Simulation summary

formula	space group	theory	a [Å]	lattice parameter b [Å]	lattice parameter c [Å]	crystallographic density D_x [g/cc]	nearest-neighbor distance averaged over all atoms [Å]	conventional unit-cell parameter β [degrees]
YAlCl6	C2	HSE06+D3	6.444	11.16	6.413	2.514	2.369	109.8